Calculated properties

* MnPu2Si2 (No. 12): r2SCAN meta-GGA mean Bader basin volume (Pu) 22.3 Å³, mean Bader basin volume (Mn) 14.6 Å³, mean Bader basin volume (Si) 21.2 Å³
* ZnLuFrTe3 (No. 63): r2SCAN+rVV10 mean Bader basin volume (Fr) 43.2 Å³, mean Bader basin volume (Lu) 15.7 Å³, mean Bader basin volume (Zn) 16.2 Å³, mean Bader basin volume (Te) 45.9 Å³
* CdK2Cl3F (No. 71): r2SCAN+rVV10 mean Bader basin volume (K) 21.7 Å³, mean Bader basin volume (Cd) 14.5 Å³, mean Bader basin volume (Cl) 34.0 Å³, mean Bader basin volume (F) 16.7 Å³
* C4H2N2O2STl2 (No. 14): r2SCAN+rVV10 mean Bader basin volume (Tl) 28.4 Å³, mean Bader basin volume (C) 7.6 Å³, mean Bader basin volume (O) 15.5 Å³, mean Bader basin volume (N) 13.7 Å³, mean Bader basin volume (H) 4.2 Å³, mean Bader basin volume (S) 24.8 Å³
* NiFeLaSi2 (No. 119): r2SCAN meta-GGA mean Bader basin volume (La) 20.2 Å³, mean Bader basin volume (Fe) 13.7 Å³, mean Bader basin volume (Ni) 14.4 Å³, mean Bader basin volume (Si) 17.5 Å³
* Fe13Pt3 (Amm2): r2SCAN meta-GGA mean Bader basin volume (Fe) 11.4 Å³, mean Bader basin volume (Pt) 18.1 Å³
* CoZnSr2O2S2 (No. 156): r2SCAN meta-GGA mean Bader basin volume (Sr) 17.6 Å³, mean Bader basin volume (Zn) 13.1 Å³, mean Bader basin volume (Co) 13.0 Å³, mean Bader basin volume (O) 17.1 Å³, mean Bader basin volume (S) 27.6 Å³
* C10H16I2N2O2 (No. 14): r2SCAN+rVV10 mean Bader basin volume (C) 11.0 Å³, mean Bader basin volume (H) 3.9 Å³, mean Bader basin volume (O) 17.5 Å³, mean Bader basin volume (N) 13.0 Å³, mean Bader basin volume (I) 51.9 Å³